Calculated properties

S diffusion along the Σ17 (410)[001] symmetric tilt grain boundary in fcc Cu; DFT (r2SCAN) (remark: this method missed its lab check); E(substitutional S) − E(most stable S state there): 0.00 eV; relative energy of the substitutional S–vacancy pair on Cu sites, referenced to the most stable S state there: 0.04 eV; S interstitial(cy) energy relative to the S ground-state configuration there: 0.20 eV